[r²SCAN] L12 TaCo3 in Pm-3m, #221, neutral vacant Co site, Co-rich growth conditions: unrelaxed E_form = 1.99 eV, change in net magnetisation = -1.1 Bohr magnetons
[r²SCAN+rVV10] AsS2 in P21, (11-1) surface, ending in S over AsS, from the bulk band edges: valence band maximum below the vacuum level = 5.67 eV
[HSE06] B1 Cs1 F4 in Pnma, #62, vacant F site, Wyckoff site 4c, atomic coordinates 0.4, 0.25, 0.84: (0/+1) defect level above the top of the valence band = 7.09 eV, (0/+1) defect level below the bottom of the conduction band = 2.95 eV, (-1/0) defect level above the top of the valence band = 8.93 eV, (-1/0) defect level below the bottom of the conduction band = 1.11 eV
[r²SCAN with HSE06 band edges] thortveitite-type In2Si2O7, O self-interstitial, at the chemical potential limit most favorable to the defect: formation energy with the Fermi level at midgap = 3.25 eV
[r²SCAN] Mo1 O3 in Cmcm, #63, (010) surface, outermost layer 2 O, subsurface Mo: mean of the two principal surface stresses (tension positive) = 1.6 N/m
[r²SCAN with HSE06 band edges] Cu2 Hg1 S1 Se3 Si1 in Cm, #8: p-type limit of EF − EV = 0.08 eV, n-type doping limit below the CBM = 0.29 eV
[HSE06] Be1 Se4 Zn3 in P-43m, #215, (100) surface, outermost layer a half-occupied layer of Zn, subsurface 2 Se, from the bulk band edges: valence band maximum below the vacuum level = 5.89 eV
[r²SCAN+rVV10] Ge1 Sc2 Te4 in C2/m, #12, (40-1) surface, outermost layer a half-occupied layer of Ge, subsurface Te, from the bulk band edges: valence band maximum below the vacuum level = 4.89 eV
[r²SCAN+rVV10] Ba2SbTeSe5 in Cmc21, (010) surface, ending in Se over Te and Se: mean of the two principal surface stresses (tension positive) = -0.1 N/m
[HSE06] C-type Y2O3, N substituting for O paired with an interstitial H atom (remark: the host may rearrange around N_O–H_i(+5); N_O–H_i(+5) may not be converged; shallow levels aren't counted): highest thermodynamically stable charge state = 5 e
[r²SCAN] Ga2TiO5 in Cmcm, (100) surface, ending in Ga2TiO5 over Ga2TiO5, from the bulk band edges: conduction band minimum below the vacuum level = 3.60 eV
[r²SCAN] Al2 Fe5 Si1 in I4/mmm, #139, (101) surface, outermost layer Fe, subsurface Si: vacuum work function = 4.02 eV
[r²SCAN] Ba12V4O19 in C2/m, (001) surface, ending in half a plane of Ba2O over Ba: mean of the two principal surface stresses (tension positive) = 0.3 N/m
[r²SCAN] O2 Sn3 Sr9 in P-3m1, #164, (10-10) surface, outermost layer a half-occupied layer of Sr, subsurface SrSnO, 2 Sr and SrSn: outward displacement of the outermost Sr atoms relative to the slab centre = 0.37 angstrom
[r²SCAN] Ni7 Pt1 Si8 in P-1, #2, neutral vacant Ni site, Wyckoff 2i, x = 0.22, y = 0.91, z = 0.13, nickel-rich growth: formation energy E_f = 1.92 eV
[r²SCAN+rVV10] Ba1 Ge1 Ir1 in P4/nmm, #129: geometric thickness of one layer (without vdW radii) = 5.53 angstrom, monolayer strain on release from the crystal = 0.0 %, interlayer distance in the bulk crystal = 9.62 angstrom, closest interlayer contact distance = 4.97 angstrom
[HSE06] ordered Sn0.5Ge0.5Te in Pm, #6, (010) surface, outermost layer a half-occupied layer of GeTe, subsurface SnTe, from the bulk band edges: conduction band minimum below the vacuum level = 4.10 eV
[DD-RSH-CAM] Ba4 Hf3 O10 in I4/mmm, #139, Hf self-interstitial: (+2/+4) defect level above the top of the valence band = 5.37 eV, (+2/+4) defect level below the bottom of the conduction band = 1.06 eV
[HSE06] BaCl2·H2O in Pnma, interstitial H: (-1/+1) defect level above the top of the valence band = 3.62 eV, (-1/+1) defect level below the bottom of the conduction band = 3.00 eV
[r²SCAN] monoclinic HfO2 in P21/c, Ca on Hf's site next to Sr on Hf's site (remark: the host may rearrange around Ca_Hf–Sr_Hf(-2); the host may rearrange around Ca_Hf(0)): Eb (isolated defects minus complex) for (Ca(Hf)–Sr(Hf))⁻² from Ca(Hf)⁰ + Sr(Hf)⁻² = 1.18 eV
[HSE06] Ca2SiF8 in C2/m, (110) surface, ending in F over F and Si, from the bulk band edges: conduction band minimum below the vacuum level = 1.91 eV
[r²SCAN+rVV10 with HSE06 band edges] Bi1 In1 Te2 in R3m, #160, vacant Bi site, at the chemical potential limit most favorable to the defect (remark: further charges may be stable; The perfect crystal gains by a distortion that a defect or a carrier set off in another calculation, so it is probably unstable at 0 K, and these numbers are for the undistorted form): formation energy with the Fermi level at midgap = -0.21 eV
[r²SCAN] Al2 As4 Ca3 in C2/c, #15, (10-1) surface, outermost layer Al, subsurface CaAs: outward displacement of the outermost Al atoms relative to the slab centre = -0.68 angstrom
[HSE06] Ge1 Mg2 N4 Sn1 in Pmn21, #31, Sb substituting for Ge: (0/+1) defect level above the top of the valence band = 2.70 eV, (0/+1) defect level below the bottom of the conduction band = 0.03 eV
[r²SCAN] Fe3 Hf2 V1 in R-3m, #166, (01-12) surface, outermost layer a half-occupied layer of VFe, subsurface Hf: mean of the two principal surface stresses (tension positive) = 1.9 N/m
[HSE06] diamond cubic Si in Fd-3m, Zn on Si's site next to interstitial Li: Eb (isolated defects minus complex) for EF at the VBM = 0.46 eV, Eb (isolated defects minus complex) for EF at midgap = 1.11 eV, Eb (isolated defects minus complex) for EF at the CBM = 1.16 eV, Eb (isolated defects minus complex) for neutral defects = 1.60 eV
[r²SCAN] stoiberite (Cu5V2O10), (001) surface, outermost layer Cu, subsurface 2 O, CuO and CuVO: outward displacement of the outermost Cu atoms relative to the slab centre = -0.28 angstrom
[r²SCAN+rVV10 with HSE06 band edges] CuCdAlTe3 in Cm, Cd vacancy: number of unpaired electrons per defect of charge 0 = 0.00, number of unpaired electrons per defect of charge -1 = 1, number of unpaired electrons per defect of charge -2 = 0.00
[r²SCAN] Al1 Er2 Ni2 in Immm, #71, dilute solid solution of manganese (remark: it replaces Al; with a chemical potential of -1.07 eV for the replaced atom): enthalpy of dissolution of the solute from its elemental form = 0.03 eV
[HSE06] MgNH in P6/m, interstitial H: (-1/+1) defect level above the top of the valence band = 2.92 eV, (-1/+1) defect level below the bottom of the conduction band = 0.59 eV
[r²SCAN with HSE06 band edges] Mg2 S1 Se2 Zn1 in Cmc21, #36, vacant Se site, at the chemical potential limit most favorable to the defect: formation energy with the Fermi level at midgap = 2.21 eV
[r²SCAN with HSE06 band edges] Li4P2S6 in P-3m1, interstitial H, in the growth that favours it most (remark: further charges may be stable): ΔEf(q = +1) with the Fermi energy at the VBM = 0.05 eV, ΔEf(q = 0) with the Fermi energy at the VBM = 1.98 eV, ΔEf(q = -1) with the Fermi energy at the VBM = 3.51 eV